Simulation summary

pristine (0001) facet of Ru, ordered monolayer of the phosphonic acid C18H39O3P (R-PO(OH)2 → RPO3* + H2, R = octadecyl), 3.17 × 10¹⁴ molecules/cm², 1 per cell by r2SCAN+rVV10 on rev-vdW-DF2 geometries (remark: not checked against measurements) -> grafting energy per molecule from the vapour onto the ungrafted surface (favourable when negative) -3.50 eV, work function of the unfunctionalized surface 5.16 eV
InGaZnO4 [P2/m], Sn on In's site next to W on In's site, with its cations ordered, on the In site with 6 O neighbours at a mean 2.19 Å and the In site with 6 O neighbours at a mean 2.19 Å, net spin 1 μB at charge +3 and 2 μB at charge +2, in a metastable form at charge +2 by HISS (remark: the pair isn't bound at some charges) -> mass-weighted atomic displacement between the relaxed +3 and +2 charge states 2.07 amu^½ Å, largest atomic displacement between the +3 and +2 charge states 0.14 Å
zinc-blende aluminum arsenide [F-43m], pair made of As-site C and a vacant As site, in the q = +2 charge state by r2SCAN meta-GGA (remark: such values missed their lab check, which had only other elements; one k-point can split like atoms by about 0.3 eV) -> defect-induced change in the 2p binding energy of one aluminum atom 1.6 Å from the center of the defect (initial-state model, relative to the perfect crystal) 0.92 eV, initial-state Al 2p core-level binding-energy shift relative to the perfect crystal, averaged over 2 atoms 2.9 Å from the defect center 0.51 eV, initial-state Al 2p core-level binding-energy shift relative to the perfect crystal, averaged over 2 atoms 3.7 Å from the defect center 1.15 eV, defect-induced change in the 2p binding energy of one aluminum atom 3.9 Å from the center of the defect (initial-state model, relative to the perfect crystal) 0.33 eV, defect-induced change in the 2p binding energy of one aluminum atom 4.9 Å from the center of the defect (initial-state model, relative to the perfect crystal) 1.20 eV
reaction Ta(N(CH3)2)5(NH)* + H* → Ta(N(CH3)2)4(NH)* + HN(CH3)2* on N-terminated ε-TaN(10-11) by optB88-vdW//rev-vdW-DF2 (remark: this method puts whole depositions too far uphill) -> energy of reaction with all species adsorbed separately -1.80 eV
bcc Mo(001)/O (45.3 atoms/nm²)/bcc Mo(001) interface, layers listed bottom to top, close-packed directions aligned by r2SCAN meta-GGA (remark: this method missed its lab check; an idealized interface; a lower electronic state may exist; a lower structure may exist) -> work of separation W_sep at the weakest plane 1.62 J/m2
Br-terminated Si(100)-(2×1) (one Br per dimer atom), one impact of a neutral 25 eV Ar atom, incident along the normal, aimed at a point 0.1 Å from the middle of the widest gap between the top atoms, on a line that passes 1.90 Å from Si 1.2 Å below the top and 0.15 Å from Si 2.5 Å below the top, slab at 0 K, depth below the host's uppermost atom (above it counts as negative) by r2SCAN molecular dynamics (remark: one trajectory, not a mean) -> potential energy change at 37.5 fs 1.46 eV, potential energy change at 43.6 fs 1.69 eV, potential energy change at 62.7 fs 13.76 eV, potential energy change at 75.9 fs 10.89 eV, potential energy change at 241.4 fs 15.85 eV, potential energy change at 400 fs 14.65 eV
amorphous In-Zn mixed oxide with a molar In-to-Zn ratio of 5:1, O atom (bonded to 2 In and 2 Zn at 1.89 to 2.45 Å), defect-free, melt-quenched sample 6 by LAK on r2SCAN geometries (remark: such values missed their lab check; a learned potential made the glass) -> C_Q(¹⁷O) 3.05 MHz
β-phase Si₃N₄ (0001) surface functionalized with NH₂ at 6.0 groups/nm² and NH at 6.0 groups/nm², etch step (*N)2(*NH)Si(OH) + HF(g) + H2O(g) → (*N)2SiF(OH)···*NH2 + H2O(g) (HF adding across the Si-N back bond (to *NH), with H2O as the proton's relay), cell area 1.50 nm² by r2SCAN+rVV10 (remark: this method missed its lab check on barriers; a proton is already shared or passed in the adsorbed state) -> Ea (from the adsorbed state) 1.38 eV
reaction Rh(MeCp)* + O* → Rh(cyclo[C(CH2)CHCHCHCH])* + OH* on Rh(111) by harmonic transition-state theory on rev-vdW-DF2 (remark: this method missed its lab check on barriers; an adsorbate's ring lies on the surface, and has nearly left its metal; the barrier may be too low, as DFT didn't follow the whole path) -> log10 of the backward rate constant in site⁻¹ s⁻¹ at 300 °C and unit coverages 4.8
amorphous oxide with a metal composition of In:Ga:Zn = 10:1:1, O atom (bonded to 3 In; 3.23 Å from the defect) at an O vacancy holding one H (charge -1; as H on metal; the missing O was bonded to 4 In; nearest metals In at 1.7 Å, In at 1.9 Å, In at 2.6 Å, In at 2.6 Å and In at 4.0 Å) by LAK on r2SCAN geometries (remark: such values missed their lab check; a learned potential made the glass; it may ionize in a larger cell; metals trap two of the electrons, and in HSE06 such forms are almost never as stable as charge +1) -> C_Q(¹⁷O) 5.09 MHz
monoclinic hafnia, Hf-site Nb, charge 0, spin 1/2, about C1 symmetry, nucleus: Hf with 7 O at 2.05 to 2.24 Å, 3.4 Å from the atom with the most spin by PBEsol on HSE06 geometries (remark: hardly checked against measurements for such a metal; the isotropic part lacks core polarization) -> ¹⁷⁷Hf isotropic hyperfine parameter a_iso 5.61 MHz, ¹⁷⁷Hf anisotropic hyperfine parameter b (A∥ = a + 2b) 0.64 MHz
Ru_Si substitutional defect at the Σ5 (310)[001] symmetric tilt GB in NiSi₂ (fluorite), lowest-energy site, one solute atom per 0.92 nm² by r2SCAN meta-GGA -> distance between the ruthenium solute and its closest silicon neighbor 2.32 Å, distance between the ruthenium solute and its closest nickel neighbor 2.41 Å, net atomic charge of the Ru solute (Bader) -1.19 e, Voronoi volume VV of solute Ru 15.5 Å^3
amorphous-phase MgSiO₃, reaction Si-O + HBr → Si-Br + H-O of one molecule with one Si-O bond, FS, typical bond of 1.62 Å, Si bonded to 4 O, leaving O to 1 Si and 2 Mg at 100° and 141° to it by r2SCAN+rVV10 (remark: a learned potential made the glass; other bonds change too; the molecule falls apart with no barrier; the attacked bond doesn't fully break) -> Si–O distance for the scissile bond (attacked to departing atom) 1.73 Å, internuclear distance r between the attacked silicon and the bromine of the attacking molecule 2.88 Å, Br–H distance (Br from the molecule, H the transferred atom) 2.57 Å, O(leaving)–H(transferred) distance 0.97 Å
α-In₂Se₃-type In₂S₂Se QL, atomic order S-In-S-In-Se (bottom first), polar structure (tetrahedral metal below), homogeneous polarization reversal with the lattice held fixed by r2SCAN meta-GGA (remark: not checked against measurements) -> energy barrier to reverse the polar form 62.13 meV per 5-atom cell, switching barrier, reversed → polar form 63.14 meV per 5-atom cell
gaseous HONO, name: nitrous acid by G0W0@ωB97X-D3(BJ)//ωB97X-D3(BJ) -> binding energy of occupied level 1 counted down from the HOMO, degenerate levels counted once 11.6 eV, binding energy of occupied level 2 counted down from the HOMO, degenerate levels counted once 13.4 eV, binding energy of occupied level 3 counted down from the HOMO, degenerate levels counted once 15.1 eV, binding energy of occupied level 4 counted down from the HOMO, degenerate levels counted once 18.0 eV, binding energy of occupied level 5 counted down from the HOMO, degenerate levels counted once 19.5 eV
α-cristobalite SiO2(101) with 4.9 single silanols per nm², band of the rock of CH3 bonded to Hf (the lower in wavenumber of 2 such; one mode per cell) at the reacting site after the step O-H* + Hf(MeCp)2Me(OMe) → O-Hf(MeCp)2Me* + MeOH, 1.6 nm² cell by GGA-PBEsol (remark: not checked against measurements; the product may have lower forms; rough, from few k-points) -> in-plane infrared intensity Ix + Iy per cell 3.2 km/mol
a regular Si-Si bond with added S near the interface of SiO2 on Si(001), 0.2 Å into the amorphous SiO2 from interface 2 by HSE06 hybrid DFT (remark: one site in one model) -> net spin moment, q = 0 0.00 μB, d(S–Si), shortest bond of the S atom, q = 0 2.069 Å, IAO atomic charge of S for the defect in charge state 0 -0.41 e
amorphous Ga-Zn mixed oxide with a molar Ga-to-Zn ratio of 2:1, O atom (bonded to 3 Ga; to 2 Ga and 1 Zn without the defect; 1.69 Å from the defect) at an O vacancy (charge +2; the missing O was bonded to 2 Ga and 1 Zn; nearest metals Ga at 1.9 Å, Ga at 2.0 Å, Zn at 2.0 Å, Zn at 3.2 Å and Ga at 3.3 Å) by HSE06 on r2SCAN geometries (remark: such values missed their lab check; a learned potential made the glass; includes a lasting rearrangement of the glass) -> C_Q(¹⁷O) 4.80 MHz
amorphous Al₂O₃ with 7.2 OH groups/nm², surface Al atom (bonded to 4 O, and to N of the adsorbate; 1.8 Å below the adsorbate-free surface's top heavy atom) beside intact adsorbed Zr(NMe2)4, 0.45 nm⁻² coverage by HSE06 ΔSCF on r2SCAN+rVV10 geometries (remark: its lab check passed, but had no case like this; one small patch, and a learned potential made the glass; the surface is metastable, as it has a lower form; at best metastable, as a reacted form is lower) -> Al 2p3/2 binding energy shift relative to the substrate peak 0.22 eV
wurtzite aluminum nitride, pair made of N-site O and N-site O, charge -2, C1 symmetry, atom: the defect's O with the longer distance to its nearest Al, with 3 Al as neighbours by r2SCAN meta-GGA -> highest single-atom vibrational wavenumber with all other atoms frozen 741 cm-1, middle principal Einstein frequency of the atom with the rest of the lattice held fixed 584 cm-1, lowest vibrational wavenumber from the single-atom partial Hessian (all other atoms frozen) 369 cm-1
La substituting for Si near the interface between Si₄O₅N₂ and Si(001), layer: amorphous Si₄O₅N₂, distance from interface 2: 1.5 Å, bonded atoms: 1 N + 3 O by TASK (remark: one site in one model; one charge is only metastable; the same calculation in HSE06 missed its lab check) -> ε(+1/0) − E_VBM, Si -0.49 eV
hydroxylated wurtzite ZnO(0001) with a bridging OH density of 5.6 × 10¹⁴ cm⁻², surface Zn atom (bonded to 4 O; 1.3 Å below the adsorbate-free surface's top heavy atom; one of 3 alike) beside the adsorbed product of the step O-H* + InEt3 → O-InEt2* + C2H6, 0.92 nm⁻² coverage by HSE06 ΔSCF on r2SCAN+rVV10 geometries (remark: its lab check passed, but had no case like this; the slab has an unscreened polarization field; the slab's own field lowers the top's lines by roughly 0.2 eV against the substrate's; the product may have lower forms) -> Zn 2p3/2 binding energy shift relative to the substrate peak 0.66 eV
aqueous peroxyacetic-acid oxidation of the Si-C bond in the SiC-or-SiCO model cluster Si(OH)₂F-CH₂SiH₃, 1 M etchant, +3 explicit H2O, multi-step oxidation by ωB97M-V/SMD//B3LYP-D4 (remark: this method missed its lab check; probably too high, as this functional overestimates saddles with a long O-O bond) -> in vacuo electronic energy contribution to the free energy of activation at 25 °C 79.3 kJ mol⁻¹, ΔΔG‡_solv (continuum model, 25 °C) 2.9 kJ mol⁻¹, ZPE part of the Gibbs barrier (25 °C) 8.4 kJ mol⁻¹, thermal enthalpy term ΔH‡_therm of the Gibbs energy of activation at 25 °C -4.8 kJ mol⁻¹, −TΔ‡S (25 °C) 65.5 kJ mol⁻¹
diamond (carbon), substitutional Ga atom, q = +1, S = 1, approx. C3v by PBEsol on HSE06 geometries (remark: probably depends on the cell's size) -> total spin population on the C atoms 1.89 electrons, total spin population on the Ga atoms 0.11 electrons